DFT results

[DFT-HSE06] KBa2La2B3O9Te (C2221): calculated minimum vertical gap between the valence and conduction bands = 3.84 eV
[r2SCAN+rVV10] Pt3Pd5As16 (P-1), ISPIN = 1: calculated bandgap = 0.00 eV
[r2SCAN+rVV10] Rb4Ge12Si11 (Pm-3n): density ρ = 4.24 g/cc, energy relative to competing phases = 34 meV atom⁻¹, energy of cohesion = 3.94 eV/atom, Fermi-level density of states = 0.40 per eV per atom
[r2SCAN+rVV10] Au3TaSe4 (P-43m): net magnetic moment μ = 0.00 Bohr magnetons per atom
[DFT-r2SCAN] Ag2Pt3Ni2 (I4/mmm): compression modulus = 181 GPa
[DFT-HSE06] Al4SrO6 (P-31c): calculated bandgap = 4.06 eV
[DFT-r2SCAN] Ni3BeSi2 (P-3m1): density ρ = 6.57 g/cc, energy relative to competing phases = 46 meV atom⁻¹, energy of cohesion = 4.98 eV/atom, Fermi-level density of states = 0.29 per eV per atom
[r2SCAN+rVV10] Ti2SrRaO6 (Pm-3m), (110) surface plane: surface formation energy = 1.47 J m-2
[r2SCAN+D4] V2HgO6 (C2/m): compression modulus = 69 GPa
[r2SCAN+rVV10] LaSb3S6 (P21/m): ΔH_f = -0.87 eV/atom
[DFT-r2SCAN] Ga3Ta2Zr3C (Cmcm), (111) surface plane: surface formation energy = 1.94 J m-2
[DFT-r2SCAN] ZrSi (P213): density ρ = 5.27 g/cc, energy relative to competing phases = 502 meV atom⁻¹, energy of cohesion = 5.66 eV/atom, Fermi-level density of states = 0.77 per eV per atom; vs experiment: ZrSi (B27 orthorhombic, Pnma): density 5.56 g/cm³